DFT results

MgCdZn<sub>5</sub>Te<sub>7</sub> in R3m, No. 160 | SCAN+rVV10 (remark: doubtful: it includes the strain energy of another functional's geometry) | E<sub>f</sub>: -0.5 eV atom⁻¹
awaruite (Ni<sub>3</sub>Fe) | LAK | E<sub>f</sub>: -0.1 eV atom⁻¹
AgCuAl<sub>2</sub>Se<sub>4</sub> in I-4, No. 82 | LAK | calculated band gap: 1.8 eV
LiHfIrSn in F-43m, No. 216 | PET-MAD-S 1.6+D3(BJ) (machine-learned potential) | lowest Γ-point phonon frequency excluding acoustic modes (imaginary reported as negative): 139.0 cm⁻¹ | directionally averaged lattice thermal conductivity κ<sub>L</sub> at room temperature: 7.280 W/(m K) | mean phonon thermal conductivity κ<sub>ph</sub> at room temperature, excluding phonon-isotope scattering: 7.416 W/(m K)